Calculated properties

When HfWS2Te2 (No. 164) (-1% equibiaxial strain in (0001)) is calculated with rev-vdW-DF2, the mean atomic volume is 22 Å3/atom.
When C2H6Cd (No. 14) (6 GPa) is calculated with r2SCAN+D3(BJ), the a-axis length is 6.339 Å, the unit-cell edge length b is 7.139 Å, the lattice constant c is 6.701 Å, the density ρ is 3.408 g/cm³, the ⟨dNN⟩ is 1.200 Å and the shortest H–X distance (X in the first shell) is 1.083 Å.
When C6H6Se6 (No. 14) is calculated with HSE06+D3(BJ), the electron effective mass m* is 1.93 m_0.
We ran HISS on Cu4IrNb (No. 216) and found that its bulk modulus B is 220 GPa.
When TiSiO4 (No. 4) is calculated with HSE06+BSE, the binding energy Eb of the lowest-energy direct exciton is 1.419 eV, the energy of the first bright exciton is 4.025 eV and the n_BSE(589 nm) is 1.732.
We ran GGA-PBEsol on Fe2Pd6Au (Fmmm) (spins alternating (010) planes) and found that its a-axis length is 3.871 Å, its unit-cell edge length b is 11.64 Å, its lattice constant c is 11.40 Å, its density ρ is 12.25 g/cm³ and its ⟨dNN⟩ is 2.643 Å.
We ran TASK on AgLuSe2 (No. 113) and found that its calculated band gap is 2.1 eV.
When BiS2 (No. 12) (2 GPa) is calculated with r²SCAN, the mean atomic volume is 23 Å3/atom.
We ran HISS on AlTi3Mn2S8 (No. 166) and found that its mean atomic volume is 20 Å3/atom.
When ordered In0.5Al0.5P0.5As0.5 (No. 156) is calculated with r²SCAN, the Debye characteristic temperature from elastic data is 342.1 K.
We ran HSE06 on SnRh6Ti3Ge2 (No. 71) and found that its mean atomic volume is 14 Å3/atom.
When ordered HfIn0.8Al0.2 (No. 123) is calculated with r2SCAN+SOC, the formation energy is -0.3 eV atom⁻¹.
When Fe3N2 (No. 139) (spin-unpolarized) is calculated with rSCAN (remark: doubtful: it includes the strain energy of another functional's geometry), the ΔE relative to the FM-initialized calculation is 747.0 meV per Fe atom.
We ran GGA-PBEsol on ZnPt2Fe (No. 123) (remark: without LO-TO splitting) and found that its ω_max(Γ) is 263 cm-1.
When Bi2Cr2Ra (No. 139) is calculated with GGA-PBEsol (remark: not the ground state), the average DOS within approximately ±0.2 eV of the Fermi level is 0.612 states/eV per atom, the DOS spin polarization near EF is 87.20 %, the maximum local spin moment is 3.657 μB and the orbital magnetic moment of the most magnetic element is 0.028 μB.
We ran r²SCAN on AuHf3 (No. 123) and found that its density ρ is 14.77 g/cm³, its a-axis length is 3.185 Å and its Hf-site bond length averaged over the 12 nearest neighbours is 3.101 Å.